compound & symmetry & system & functional & remark & result \\
\hline
zinc-blende InP & F-43m & O on P's site next to O on P's site, charge +1, spin 1/2, about Cs symmetry, nucleus: O with 4 In at 2.27 to 2.43 Å, part of the defect, 2.43 Å from the atom with the most spin & DD-PBE0 on HSE06 geometries & this charge is never the stable one & isotropic part of the ¹⁷O hyperfine tensor -104 MHz; ¹⁷O anisotropic hfi parameter (A∥ − a)/2 -8.78 MHz; ¹⁷O quadrupolar coupling constant CQ 1.50 MHz; integrated spin magnetization in the atom's Voronoi volume 0.084 electrons \\
baddeleyite-type HfO2 & - & In substituting for Hf next to S substituting for O, charge 0, spin 1/2, on the O site with 3 Hf at a mean 2.08 Å, about C1 symmetry, nucleus: O with 4 Hf at 2.15 to 2.24 Å, 2.85 Å from the atom with the most spin & PBEsol on HSE06 geometries & this charge is never the stable one & isotropic part of the ¹⁷O hyperfine tensor -9.71 MHz; ¹⁷O anisotropic hfi parameter (A∥ − a)/2 -6.87 MHz; ¹⁷O quadrupolar coupling constant CQ -0.59 MHz; integrated spin magnetization in the atom's Voronoi volume 0.047 electrons \\
m-ZrO2 & - & Ti substituting for Zr next to F at an interstitial site, charge -2, spin 1/2, about C1 symmetry, nucleus: O with 2 Zr at 2.04 to 2.07 Å, 1 Ti at 2.13 Å and 1 F at 2.30 Å, 2.13 Å from the atom with the most spin & DD-PBE0 on HSE06 geometries & - & isotropic part of the ¹⁷O hyperfine tensor 1.52 MHz; ¹⁷O anisotropic hfi parameter (A∥ − a)/2 -1.84 MHz; ¹⁷O quadrupolar coupling constant CQ 2.55 MHz; integrated spin magnetization in the atom's Voronoi volume 0.013 electrons \\
hexagonal La2O3 & - & Zn substituting for La, charge 0, spin 1/2, about Cs symmetry, nucleus: O with 5 La at 2.70 to 2.80 Å and 3 O at 2.97 to 3.11 Å, with the most spin & PBEsol on HSE06 geometries & a lower, rearranged state exists & isotropic part of the ¹⁷O hyperfine tensor -19.4 MHz; ¹⁷O anisotropic hfi parameter (A∥ − a)/2 -79.3 MHz; ¹⁷O quadrupolar coupling constant CQ -9.37 MHz; integrated spin magnetization in the atom's Voronoi volume 0.570 electrons \\
bixbyite In2O3 & Ia-3 & P substituting for O, charge +2, spin 1/2, about C1 symmetry, nucleus: O with 1 P at 1.61 Å and 2 In at 2.25 to 2.26 Å, 1.61 Å from the atom with the most spin & PBEsol on HSE06 geometries & this charge is never the stable one & isotropic part of the ¹⁷O hyperfine tensor -5.66 MHz; ¹⁷O anisotropic hfi parameter (A∥ − a)/2 -17.3 MHz; ¹⁷O quadrupolar coupling constant CQ 5.86 MHz; integrated spin magnetization in the atom's Voronoi volume 0.103 electrons \\
MgO & Fm-3m & Sc on Mg's site next to Ti on Mg's site, charge +1, spin 1, about C2v symmetry, nucleus: O with 1 Sc at 2.10 Å and 5 Mg at 2.13 to 2.14 Å, 3.6 Å from the atom with the most spin, mean of 2 alike & r²SCAN on HSE06 geometries & in a test radical the isotropic part was over 25% off the all-electron value & isotropic part of the ¹⁷O hyperfine tensor -0.05 MHz; ¹⁷O anisotropic hfi parameter (A∥ − a)/2 -0.40 MHz \\
rutile SnO2 & - & Al substituting for Sn next to Nb substituting for Sn, charge +1, spin 1/2, about Cs symmetry, nucleus: O with 1 Al at 2.03 Å and 2 Sn at 2.22 to 2.25 Å, with the most spin & PBEsol on HSE06 geometries & - & isotropic part of the ¹⁷O hyperfine tensor -18.4 MHz; ¹⁷O anisotropic hfi parameter (A∥ − a)/2 -66.7 MHz; ¹⁷O quadrupolar coupling constant CQ -3.31 MHz; integrated spin magnetization in the atom's Voronoi volume 0.465 electrons \\
θ-Al2O3 & - & N substituting for O next to an Al-site vacancy, charge -1, spin 1/2, on the Al site with 4 O at a mean 1.77 Å and the O site with 3 Al at a mean 1.79 Å, about C1 symmetry, nucleus: O with 4 Al at 1.78 to 2.03 Å, 2.89 Å from the atom with the most spin & HSE & this charge is never the stable one & isotropic part of the ¹⁷O hyperfine tensor -4.51 MHz; ¹⁷O anisotropic hfi parameter (A∥ − a)/2 -1.68 MHz; ¹⁷O quadrupolar coupling constant CQ -1.13 MHz; quadrupole asymmetry parameter 0.41; integrated spin magnetization in the atom's Voronoi volume 0.009 electrons; s-orbital spin population in the atom's PAW sphere 0.001 electrons \\
HfZrO4 & Pc & Al on Hf's site next to Sc on Hf's site, polar orthorhombic phase, Hf and Zr in alternate (001) planes, charge -1, spin 1/2, about C1 symmetry, nucleus: O with 1 Al at 1.99 Å, 1 Hf at 2.05 Å and 1 Zr at 2.19 Å, 2.33 Å from the atom with the most spin & HSE & this charge is never the stable one & isotropic part of the ¹⁷O hyperfine tensor -43.2 MHz; ¹⁷O anisotropic hfi parameter (A∥ − a)/2 -31.0 MHz; ¹⁷O quadrupolar coupling constant CQ -2.08 MHz; quadrupole asymmetry parameter 0.45; integrated spin magnetization in the atom's Voronoi volume 0.184 electrons; s-orbital spin population in the atom's PAW sphere 0.007 electrons \\
monoclinic InGaZnO4 & P2/m & Mn substituting for Ga, Ga and Zn ordered in rows, charge -1, spin 5/2, about Cs symmetry, nucleus: O with 1 Ga at 1.84 Å, 2 Zn at 1.94 to 2.19 Å and 1 Mn at 2.07 Å, 2.07 Å from the atom with the most spin, mean of 2 alike & DD-PBE0 on HSE06 geometries & - & isotropic part of the ¹⁷O hyperfine tensor -7.64 MHz; ¹⁷O anisotropic hfi parameter (A∥ − a)/2 -0.81 MHz; ¹⁷O quadrupolar coupling constant CQ -3.51 MHz; integrated spin magnetization in the atom's Voronoi volume 0.066 electrons \\
beta-Ga2O3 & - & vanadium substituting for Ga, charge +1, spin 1/2, on the Ga site with 6 O at a mean 2.00 Å, about Cs symmetry, nucleus: O with 2 Ga at 1.87 to 2.01 Å and 1 V at 1.88 Å, 1.88 Å from the atom with the most spin, mean of 2 alike & HSE & - & isotropic part of the ¹⁷O hyperfine tensor 5.39 MHz; ¹⁷O anisotropic hfi parameter (A∥ − a)/2 -5.09 MHz; ¹⁷O quadrupolar coupling constant CQ 3.01 MHz; quadrupole asymmetry parameter 0.72; integrated spin magnetization in the atom's Voronoi volume 0.004 electrons; s-orbital spin population in the atom's PAW sphere -0.001 electrons \\
zircon-type ZrSiO4 & - & La substituting for Zr next to N substituting for O, charge 0, spin 1, about Cs symmetry, nucleus: O with 1 Si at 1.58 Å, 1 Zr at 2.15 Å and 1 La at 2.47 Å, 2.67 Å from the atom with the most spin & DD-PBE0 on HSE06 geometries & the ground state is unsure & isotropic part of the ¹⁷O hyperfine tensor -0.76 MHz; ¹⁷O anisotropic hfi parameter (A∥ − a)/2 -1.76 MHz; ¹⁷O quadrupolar coupling constant CQ -3.40 MHz; integrated spin magnetization in the atom's Voronoi volume 0.030 electrons \\